Computed values

Within rev-vdW-DF2, Cu(110) with one top-layer Cu atom replaced by Ru (remark: this method missed its lab check on pure metals) is found to have a substitution energy E_sub (Ru on the Cu site, elemental solid reference states) of 2.03 eV and an energy change on moving the impurity to this site from an equivalent site 3.7 Å below the surface of 1.10 eV.

Within BEEF-vdW on rescaled rev-vdW-DF2 geometries, the Ti_Ni defect 0.7 Å beneath the Si-terminated (111) surface of NiSi2 (remark: the same calculation in rev-vdW-DF2 missed its lab check on pure metals) is found to have a substitution energy ΔE_sub (Ti source: solid Ti, Ni sink: bulk ferromagnetic Ni) of 0.99 eV.

substitutional Ta on one Si site 0.4 Å below the Si-terminated NbSi2(10-12) surface was studied in BEEF-vdW on rescaled rev-vdW-DF2 geometries (remark: the same calculation in rev-vdW-DF2 missed its lab check on pure metals), where its substitution energy E_sub (Ta on the Si site, elemental solid reference states) equals 1.93 eV and its energy change on moving the impurity to this site from an equivalent site 4.1 Å below the surface equals 0.12 eV.

Within BEEF-vdW on rescaled rev-vdW-DF2 geometries, Cu in place of one Nb atom 2.2 Å below the Nb(110) surface (remark: the same calculation in rev-vdW-DF2 missed its lab check on pure metals) is found to have a substitution energy E_sub (Cu on the Nb site, elemental solid reference states) of 0.80 eV and an energy change on moving the impurity to this site from an equivalent site 4.6 Å below the surface of 0.37 eV.

one chlorine atom incorporated on the silicon sublattice of NiSi at 0.3 Å below the Ni/Si-terminated (111) face (lattice constants ordered b < a < c, chlorine displaced from the site upon relaxation) was studied in r²SCAN+rVV10 on rescaled rev-vdW-DF2 geometries (remark: the same calculation in rev-vdW-DF2 missed its lab check on pure metals), where its energy to replace one silicon atom with chlorine, referred to gaseous HCl less half a molecule of H2 and to solid silicon equals -0.03 eV and its energy change on moving the impurity to this site from an equivalent site 4.9 Å below the surface equals -3.22 eV.

substitutional Ag at a site 0.7 Å below the Ru(10-10) surface was studied in rev-vdW-DF2 (remark: this method missed its lab check on pure metals), where its substitution energy E_sub (Ag on the Ru site, elemental solid reference states) equals 0.78 eV and its energy change on moving the impurity to this site from an equivalent site 4.6 Å below the surface equals -0.94 eV.

substitutional Co at a site 2.4 Å below the Al(111) surface was studied in BEEF-vdW on rescaled rev-vdW-DF2 geometries (remark: the same calculation in rev-vdW-DF2 missed its lab check on pure metals; a lower magnetic state may have been missed), where its energy of substituting an atom from ferromagnetic solid cobalt for aluminum, with the removed atom going to solid aluminum equals -0.50 eV.

Rh_Ta in a-Ta50N32O18 (average over sites) was studied in RPBE on r²SCAN geometries (remark: not checked against measurements; a learned potential made the glass), where its ΔE_sub, reference: bulk Rh, bulk Ta equals 0.66 eV.

substitutional Ru on one Al site 4.0 Å below the Al-terminated Al3Ta(110) surface was studied in BEEF-vdW on rescaled rev-vdW-DF2 geometries (remark: the same calculation in rev-vdW-DF2 missed its lab check on pure metals), where its substitution energy E_sub (Ru on the Al site, elemental solid reference states) equals 1.15 eV.

P in place of one Al atom 5.8 Å below the Al-terminated RuAl(100) surface was studied in rev-vdW-DF2 (remark: this method missed its lab check on pure metals), where its ΔE for host + PH3(g) → host with P in place of one Al + 3/2 H2(g) + Al(s) equals -0.43 eV.

Within BEEF-vdW on rescaled rev-vdW-DF2 geometries, Ga in place of one Co atom 0.7 Å below the Si-terminated CoSi2(111) surface (Ga relaxes off the site) (remark: the same calculation in rev-vdW-DF2 missed its lab check on pure metals; the thin clean slab is slightly more stable with its upper planes slid) is found to have a substitutional formation energy E_f (μ_Ga from gaseous GaH3 minus 3/2 H2, μ_Co from ferromagnetic solid Co) of -0.36 eV and an energy change on moving the impurity to this site from an equivalent site 3.8 Å below the surface of -1.35 eV.

substitutional In on the Rh site 0.5 Å below the Si-terminated (011) surface of MnP-type RhSi (lattice constants ordered b < a < c, indium displaced from the site upon relaxation) was studied in BEEF-vdW on rescaled rev-vdW-DF2 geometries (remark: the same calculation in rev-vdW-DF2 missed its lab check on pure metals), where its ΔE for host + InH3(g) → host with In in place of one Rh + 3/2 H2(g) + Rh(s) equals -0.62 eV.

Within RPBE on rescaled rev-vdW-DF2 geometries, W in place of one Rh atom 5.2 Å below the Rh(110) surface (remark: the same calculation in rev-vdW-DF2 missed its lab check on pure metals) is found to have a substitution energy E_sub (W on the Rh site, elemental solid reference states) of -1.07 eV.

Within r²SCAN, Ti_W in a-W36Si14N50 (average over sites) (remark: not checked against measurements; a learned potential made the glass) is found to have a ΔE_sub, reference: bulk Ti, bulk W of -2.52 eV.

Al/Ir-terminated IrAl(110) with one Al atom 2.2 Å below the surface replaced by Pt was studied in BEEF-vdW on rescaled rev-vdW-DF2 geometries (remark: the same calculation in rev-vdW-DF2 missed its lab check on pure metals), where its substitution energy E_sub (Pt on the Al site, elemental solid reference states) equals 3.10 eV and its energy change on moving the impurity to this site from an equivalent site 4.4 Å below the surface equals -0.29 eV.

Within r²SCAN+rVV10 on rescaled rev-vdW-DF2 geometries, substitutional Al at a site 5.2 Å below the Mo(111) surface (remark: the same calculation in rev-vdW-DF2 missed its lab check on pure metals) is found to have a substitution energy E_sub (Al on the Mo site, elemental solid reference states) of -0.11 eV.

Within RPBE on rescaled rev-vdW-DF2 geometries, substitutional F at the Mo site 1.1 Å below the Si-terminated (112) surface of tetragonal MoSi2 (F displaced from the lattice site after relaxation) (remark: the same calculation in rev-vdW-DF2 missed its lab check on pure metals; metastable, as the impurity lies over 1 eV lower away from the site) is found to have an energy to replace one molybdenum atom with fluorine, referred to gaseous HF less half a molecule of H2 and to solid molybdenum of 2.93 eV and an energy change on moving the impurity to this site from an equivalent site 5.0 Å below the surface of -1.68 eV.

a single Cu-for-Si substitution in the terminating Si plane of Mo3Si(110) was studied in RPBE on rescaled rev-vdW-DF2 geometries (remark: the same calculation in rev-vdW-DF2 missed its lab check on pure metals), where its substitution energy E_sub (Cu on the Si site, elemental solid reference states) equals 1.68 eV and its energy change on moving the impurity to this site from an equivalent site 3.2 Å below the surface equals 0.26 eV.

TiSi2(111) (Strukturbericht C54, Si termination) with Zn on one top-plane Si site (indexed with a < b < c) was studied in rev-vdW-DF2 (remark: this method missed its lab check on pure metals; the clean surface is partly reconstructed), where its substitution energy E_sub (Zn on the Si site, elemental solid reference states) equals 0.42 eV and its energy change on moving the impurity to this site from an equivalent site 4.4 Å below the surface equals -0.47 eV.

Al/Sc-terminated Al3Sc(111) with one Al atom 2.5 Å below the surface replaced by Nb was studied in rev-vdW-DF2 (remark: this method missed its lab check on pure metals), where its substitution energy E_sub (Nb on the Al site, elemental solid reference states) equals 1.05 eV and its energy change on moving the impurity to this site from an equivalent site 4.9 Å below the surface equals -0.13 eV.

Within BEEF-vdW on rescaled rev-vdW-DF2 geometries, stepped Ir(211) with one Ir atom at a depth of 0.7 Å replaced by Cu (remark: the same calculation in rev-vdW-DF2 missed its lab check on pure metals) is found to have a substitution energy E_sub (Cu on the Ir site, elemental solid reference states) of 0.00 eV and an energy change on moving the impurity to this site from an equivalent site 4.6 Å below the surface of -0.56 eV.

Within RPBE on rescaled rev-vdW-DF2 geometries, substitutional Ag at the W site 1.2 Å below the Si-terminated (112) surface of tetragonal WSi2 (Ag displaced from the lattice site after relaxation) (remark: the same calculation in rev-vdW-DF2 missed its lab check on pure metals) is found to have a substitution energy E_sub (Ag on the W site, elemental solid reference states) of 2.22 eV and an energy change on moving the impurity to this site from an equivalent site 5.1 Å below the surface of -1.02 eV.

Within r²SCAN+rVV10 on rescaled rev-vdW-DF2 geometries, one oxygen atom incorporated on the titanium sublattice of Ti5Si3 at 1.1 Å below the Si/Ti-terminated (0001) face (O displaced from the lattice site after relaxation) (remark: the same calculation in rev-vdW-DF2 missed its lab check on pure metals; the slab may have a lower magnetic state; a whole plane shifted sideways, so it may depend on the slab's size; metastable, as the impurity lies over 1 eV lower away from the site) is found to have an energy to replace one titanium atom with oxygen, using gaseous H2O minus H2 as the source and solid titanium as the sink of 1.58 eV and an energy change on moving the impurity to this site from an equivalent site 3.8 Å below the surface of -1.14 eV.

Within r²SCAN+rVV10 on rescaled rev-vdW-DF2 geometries, Ti in place of one Ni atom 4.4 Å below the Ni-terminated δ-Ni2Si(100) surface (axes b < a < c) (remark: the same calculation in rev-vdW-DF2 missed its lab check on pure metals; the clean slab may be magnetic) is found to have a substitution energy ΔE_sub (Ti source: solid Ti, Ni sink: bulk ferromagnetic Ni) of 0.24 eV.

Cu in place of one Co atom 4.3 Å below the Co/Si-terminated CoSi(100) surface was studied in rev-vdW-DF2 (remark: this method missed its lab check on pure metals; the clean slab may be magnetic), where its substitution energy ΔE_sub (Cu source: solid Cu, Co sink: bulk ferromagnetic Co) equals 1.25 eV.

Within BEEF-vdW on rescaled rev-vdW-DF2 geometries, one germanium atom incorporated on the nickel sublattice of NiAl at 2.1 Å below the Al/Ni-terminated (110) face (remark: the same calculation in rev-vdW-DF2 missed its lab check on pure metals; metastable, as a structure with a displaced host atom lies lower) is found to have a substitution energy ΔE_sub (Ge source: solid Ge, Ni sink: bulk ferromagnetic Ni) of 1.96 eV and an energy change on moving the impurity to this site from an equivalent site 4.2 Å below the surface of -0.53 eV.

Within RPBE on rescaled rev-vdW-DF2 geometries, a single Ge-for-Si substitution in the terminating Si plane of TaSi2(10-12) (remark: the same calculation in rev-vdW-DF2 missed its lab check on pure metals) is found to have a substitution energy E_sub (Ge on the Si site, elemental solid reference states) of -0.13 eV and an energy change on moving the impurity to this site from an equivalent site 4.2 Å below the surface of -0.67 eV.

Within PBEsol on r²SCAN geometries, Na_Ta in a-Ta4N5 (average over sites) (remark: not checked against measurements; a learned potential made the glass) is found to have a ΔE_sub, reference: bulk Na, bulk Ta of 1.51 eV.

Within RPBE on rescaled rev-vdW-DF2 geometries, the Ga_Ti defect 4.0 Å beneath the Al-terminated (110) surface of Al3Ti (remark: the same calculation in rev-vdW-DF2 missed its lab check on pure metals) is found to have a ΔE for host + GaH3(g) → host with Ga in place of one Ti + 3/2 H2(g) + Ti(s) of 0.56 eV.

Within RPBE on rescaled rev-vdW-DF2 geometries, F in place of one Al atom in the top plane of the Al/Co-terminated CoAl(110) surface (F relaxes off the site) (remark: the same calculation in rev-vdW-DF2 missed its lab check on pure metals) is found to have an energy to replace one aluminum atom with fluorine, referred to gaseous HF less half a molecule of H2 and to solid aluminum of 1.95 eV and an energy change on moving the impurity to this site from an equivalent site 4.1 Å below the surface of -3.57 eV.

Within rev-vdW-DF2, Ru in place of one Zr atom 1.1 Å below the Si-terminated ZrSi2(021) surface (axes c < a < b) (remark: this method missed its lab check on pure metals) is found to have a substitution energy E_sub (Ru on the Zr site, elemental solid reference states) of 1.29 eV and an energy change on moving the impurity to this site from an equivalent site 4.6 Å below the surface of -1.40 eV.